Calculated properties

Cu1 Ge1 Pa1 (P-6m2, no. 187) by r2SCAN → quadrupole coupling size (Ge) 8.04 MHz, highest NQR line (Ge) 1.34 MHz
Ga3 Pd1 Sc3 Si2 (P-62m, no. 189) by r2SCAN → states at the Fermi level 0.41 per eV per atom
Sr2GaSn3 (Cm) by r2SCAN → permittivity at 633 nm (ε1) 6.4, permittivity at 633 nm (ε2) 24
beta-Cu$_2$P$_2$O$_7$ by r2SCAN → electron mass (along b) 4.1 m_e, electron mass (at 19° from the normal to the bc plane) 9.5 m_e, electron mass (at 19° from c) 32 m_e